- InScO3 in P6_3/mmc, (10-10)-oriented surface, 6.0 Å thin film: DFT-PBE average nearest-neighbor distance 2.075 angstrom, film thickness t from the outermost nuclear positions 4.777 angstrom, shortest interatomic distance 1.929 angstrom
- B1 silver(I) chloride, (001)-oriented surface, 22.2 Å thin film: DFT (r2SCAN) average nearest-neighbor distance 2.755 angstrom, film thickness t from the outermost nuclear positions 19.56 angstrom, shortest interatomic distance 2.714 angstrom
- hexagonal close-packed aluminium, (11-20)-oriented surface, 10.0 Å thin film: DFT-PBE average nearest-neighbor distance 2.768 angstrom, film thickness t from the outermost nuclear positions 8.350 angstrom, shortest interatomic distance 2.753 angstrom
- chalcopyrite zinc tin diphosphide in I-42d, (110)-oriented surface, 4.0 Å thin film: DFT-PBEsol average nearest-neighbor distance 2.355 angstrom, film thickness t from the outermost nuclear positions 2.567 angstrom, shortest interatomic distance 2.301 angstrom
- Li2TaSbO6 in R-3, (11-20)-oriented surface, 5.2 Å thin film: DFT-PBE average nearest-neighbor distance 1.919 angstrom, film thickness t from the outermost nuclear positions 4.810 angstrom, shortest interatomic distance 1.796 angstrom
- Na3Bi in Fm-3m, (110) surface, 13.4 Å film: DFT (r2SCAN) average nearest-neighbor distance 3.183 angstrom, film thickness t from the outermost nuclear positions 11.25 angstrom, shortest interatomic distance 3.082 angstrom
- B20 manganese silicide in P2_13, (001)-oriented surface, 6.7 Å thin film: DFT-PBEsol average nearest-neighbor distance 2.324 angstrom, film thickness t from the outermost nuclear positions 5.255 angstrom, shortest interatomic distance 2.305 angstrom
- Sb2SSeTe in R3m, two-dimensional structure, layer count 2: PBE+D3(BJ) average nearest-neighbor distance 2.856 angstrom, vertical height h between the lowest and highest atoms 16.38 angstrom, mean layer spacing 9.525 angstrom
- TiGe2O6 in C2, (001) surface, 17.3 Å film: DFT-PBEsol average nearest-neighbor distance 1.768 angstrom, film thickness t from the outermost nuclear positions 14.76 angstrom, shortest interatomic distance 1.756 angstrom
- GaAl2N3 in Cmc2_1, (100)-oriented surface, 9.4 Å thin film: DFT-PBEsol average nearest-neighbor distance 1.853 angstrom, film thickness t from the outermost nuclear positions 7.907 angstrom, shortest interatomic distance 1.790 angstrom
- ScInGaN3 in P3m1, (11-20)-oriented surface, 4.8 Å thin film: DFT-PBEsol average nearest-neighbor distance 2.069 angstrom, film thickness t from the outermost nuclear positions 3.440 angstrom, shortest interatomic distance 1.941 angstrom
- B2AlAsSb2 in P3m1, (11-20)-oriented surface, 5.7 Å thin film: DFT-PBEsol average nearest-neighbor distance 2.205 angstrom, film thickness t from the outermost nuclear positions 4.558 angstrom, shortest interatomic distance 2.005 angstrom
- LiBeAs, thin film exposing the (100) face, roughly 9 angstroms thick, using the ordered phase's crystallographic axes, outermost lithium atoms replaced by zinc: DFT-PBE average nearest-neighbor distance 2.409 angstrom, vertical height h between the lowest and highest atoms 7.880 angstrom, substituent–host nearest-neighbor distance in the film 2.717 angstrom
- BiSbSeTe2 in Pm, two-dimensional structure, layer count 2: PBE+D3(BJ) average nearest-neighbor distance 2.963 angstrom, vertical height h between the lowest and highest atoms 17.25 angstrom, mean layer spacing 9.866 angstrom
- CoNiCu in P3m1, (11-20)-oriented surface, 6.3 Å thin film: DFT-PBE average nearest-neighbor distance 2.402 angstrom, film thickness t from the outermost nuclear positions 5.010 angstrom, shortest interatomic distance 2.324 angstrom
- NaCrSe2 in R-3m, (11-20)-oriented surface, 7.4 Å thin film: DFT (r2SCAN) average nearest-neighbor distance 2.569 angstrom, film thickness t from the outermost nuclear positions 5.820 angstrom, shortest interatomic distance 2.416 angstrom
- rock-salt lead(II) selenide, (110)-oriented surface, 15.4 Å thin film: DFT-PBE average nearest-neighbor distance 2.987 angstrom, film thickness t from the outermost nuclear positions 13.08 angstrom, shortest interatomic distance 2.914 angstrom
- orthorhombic germanium(II) sulfide in Pnma, two-dimensional structure, layer count 2: rev-vdW-DF2 average nearest-neighbor distance 2.437 angstrom, vertical height h between the lowest and highest atoms 7.874 angstrom, mean layer spacing 5.255 angstrom
- ordered Hf0.5Ti0.5Si in Pmn2_1, (100)-oriented surface, 7.4 Å thin film: DFT-PBEsol average nearest-neighbor distance 2.483 angstrom, film thickness t from the outermost nuclear positions 5.720 angstrom, shortest interatomic distance 2.378 angstrom
- MnFe2CoNi2 in P2/m, (001)-oriented surface, 6.1 Å thin film: DFT-PBE average nearest-neighbor distance 2.436 angstrom, film thickness t from the outermost nuclear positions 4.075 angstrom, shortest interatomic distance 2.411 angstrom
- orthorhombic AIS, (010)-oriented surface, 8.2 Å thin film: DFT (r2SCAN) average nearest-neighbor distance 2.445 angstrom, film thickness t from the outermost nuclear positions 7.099 angstrom, shortest interatomic distance 2.350 angstrom
- 4H-copper in P6_3/mmc, (0001)-oriented surface, 6.3 Å thin film: DFT-PBE average nearest-neighbor distance 2.551 angstrom, film thickness t from the outermost nuclear positions 4.143 angstrom, shortest interatomic distance 2.551 angstrom
- ordered InSe0.5S0.5 in R3m, two-dimensional structure, layer count 4: PBE+D3(BJ) average nearest-neighbor distance 2.593 angstrom, vertical height h between the lowest and highest atoms 29.80 angstrom, mean layer spacing 8.175 angstrom
- potassium metal, thin film exposing the (001) face, ~8 Å thick, outermost K replaced by Li: DFT-PBEsol average nearest-neighbor distance 3.255 angstrom, vertical height h between the lowest and highest atoms 2.914 angstrom, substituent–host nearest-neighbor distance in the film 3.936 angstrom